Calculated properties

Calculations on GePbS6Se2Zr2 (space group Cm) (at a pressure of 6 GPa) with MS0 yield a calculated E_gap of 0.56 eV.